Hf₂TiS₆ (P3̄m1), (0001) in-plane biaxial strain of +1% by MACE-MPA-0+D3(BJ) (machine-learned potential) -> strain-induced change in total energy 2.221 meV per atom, direction-averaged in-plane stress σ_ip (positive for tension) 1.676 GPa
SnGe2Sb2Te6 (R3m) by hybrid DFT (HSE06) -> average DOS within approximately ±0.4 eV of the Fermi level 0.166 states/eV per atom
VMnFeSn (F4̄3m), in the TaMnFeSn lattice by optPBE-vdW (remark: doubtful) -> average DOS within approximately ±0.2 eV of the Fermi level 1.248 states/eV per atom, average electron speed at the Fermi level 2.000 10⁵ m/s, degree of spin polarisation around E_F -21.99 %, largest atomic spin magnetic moment 2.287 μ_B
AuIn₃As₂Te₂ (P4̄m2), in the AgIn₃As₂Te₂ lattice by DFT (r2SCAN) -> softest optical mode frequency at q = 0 (negative if unstable) 16.04 cm⁻¹